Within r2SCAN, Fe4Pd2PtRh2 (No. 12) is found to have a Fe-projected spin moment magnitude from a calculation with spin-orbit coupling of 3.30 Bohr magnetons, a Rh-projected spin moment magnitude from a calculation with spin-orbit coupling of 0.87 Bohr magnetons, a Pd-projected spin moment magnitude from a calculation with spin-orbit coupling of 0.35 Bohr magnetons, a Pt-projected spin moment magnitude from a calculation with spin-orbit coupling of 0.42 Bohr magnetons and a net spin magnetisation including spin-orbit coupling of 15.49 μB per formula unit.
Ba4Sn3MoO12 (I4/mmm) was studied in r²SCAN+U, where its Mo-projected spin moment magnitude from a calculation with spin-orbit coupling equals 1.12 Bohr magnetons.
K2TcI4Br2 (C2/m) was studied in r²SCAN+rVV10, where its Tc-projected spin moment magnitude from a calculation with spin-orbit coupling equals 2.20 Bohr magnetons.
MnCu6Au12 (R-3) was studied in r2SCAN, where its Mn-projected spin moment magnitude from a calculation with spin-orbit coupling equals 4.31 Bohr magnetons.
Within r²SCAN+U, NiAu2InO6 (C2/c) is found to have a Ni-projected spin moment magnitude from a calculation with spin-orbit coupling of 1.03 Bohr magnetons.
Within r²SCAN+U, F8NpPbTl2 (No. 119) is found to have a Np-projected spin moment magnitude from a calculation with spin-orbit coupling of 2.53 Bohr magnetons and a net spin magnetisation including spin-orbit coupling of 2.88 μB per formula unit.
Ti6Mn5Pt (Immm) was studied in r2SCAN, where its Ti-projected spin moment magnitude from a calculation with spin-orbit coupling equals 0.57 Bohr magnetons and its net spin magnetisation including spin-orbit coupling equals 2.32 μB per formula unit.
BiNiIrO6 (P42nm) was studied in r²SCAN+U, where its Ni-projected spin moment magnitude from a calculation with spin-orbit coupling equals 1.68 Bohr magnetons and its Ir-projected spin moment magnitude from a calculation with spin-orbit coupling equals 0.69 Bohr magnetons.